Computed values

Crystal; Symmetry; Case; Functional; Result
cubic InNbO3; #221; -; r2SCAN; magnetic moment 0.00 μB per atom
orthorhombic BaOZn; #63; -; r2SCAN; "ρ_calc 5.90 g/cm³; energy relative to the most stable decomposition products 188 meV per atom; cohesive energy of the solid 3.80 eV per atom; DOS at the Fermi level 0.18 per eV per atom"
monoclinic As3O12Rb3Y2; #5; -; r2SCAN; formation energy from the elements -2.32 eV per atom
trigonal Ca2F12Li2NdY; #143; -; r²SCAN0; atomic volume 11.5 Å³/atom
rhombohedral CCr6N3; #146; -; r2SCAN; formation energy from the elements -0.33 eV per atom
orthorhombic N2ThTi6; #18; -; r2SCAN; formation energy from the elements -0.93 eV per atom
cubic Mg3O4Zn(110) surface; #221; -; r2SCAN; surface energy γ 1.61 J/m²
orthorhombic Mn2RuSn; #59; -; r2SCAN; bulk modulus 128 GPa
tetragonal CuFeMnRuTi2; #129; -; r2SCAN; "max. atomic moment 3.68 μ_B; volume magnetization μ0M 0.05 T; magnitude of the spin polarisation of the Fermi-level density of states 4 %; FM stabilisation energy against the most favourable competing order -150 meV per magnetic atom"
monoclinic Ba3CaGeN4; #14; -; r2SCAN; atomic volume 19.3 Å³/atom
Nb3GaGe; Pmc21; -; r2SCAN; atomic volume 16.7 Å³/atom
trigonal Se3Si2; #147; -; r²SCAN+rVV10; calculated Eg^dir 2.65 eV
monoclinic AlCu5O4; #5; -; r2SCAN; "ρ_calc 5.18 g/cm³; energy relative to the most stable decomposition products 186 meV per atom; cohesive energy of the solid 4.48 eV per atom"
monoclinic Rh3Si5; #10; without spin polarization; r2SCAN; formation energy from the elements -0.48 eV per atom
NaMnFe3W2O12; R3; -; r²SCAN+U; "rigidity modulus 41 GPa; Young's modulus (Y) 110 GPa"
orthorhombic Ge3Pd2Ta; #55; -; r2SCAN; "ρ_calc 10.12 g/cm³; energy relative to the most stable decomposition products 144 meV per atom; cohesive energy of the solid 4.88 eV per atom; DOS at the Fermi level 0.34 per eV per atom"
CaCu3Ge4O12; Im-3; -; r2SCAN; "rigidity modulus 140 GPa; Young's modulus (Y) 350 GPa"
orthorhombic Cu2NiO3; #59; -; r²SCAN+U; formation energy from the elements -0.93 eV per atom
tetragonal CN2Ti2V; #139; -; r2SCAN; bulk modulus 281 GPa
tetragonal As4Sn3; #121; without spin polarization; r²SCAN+rVV10; atomic volume 27.5 Å³/atom
orthorhombic CaCr6Sn; #51; -; r2SCAN; atomic volume 17.0 Å³/atom
hexagonal AlFe3Ti2; #194; double counting: fixed, bands: pbesol, kelvin: 600; PBEsol+DMFT at 600 K with a fixed double counting, paramagnetic; "band gap of the paramagnetic state from DMFT 0.0 eV; effective mass enhancement from dynamical mean-field theory 2.40; coefficient of the T-linear electronic heat capacity per formula unit in DMFT 101.3 mJ/(mol K²); largest persistent on-site moment along one axis in the paramagnetic DMFT solution 1.00 μ_B; largest instantaneous local magnetic moment along one axis from DMFT 1.99 μ_B"
Ta2CuB2; P2/c; -; r2SCAN; "ρ_calc 13.03 g/cm³; energy relative to the most stable decomposition products 46 meV per atom; cohesive energy of the solid 7.10 eV per atom; DOS at the Fermi level 0.24 per eV per atom"
triclinic CoFeLi4S4; #1; -; r2SCAN; magnetic moment 0.10 μB per atom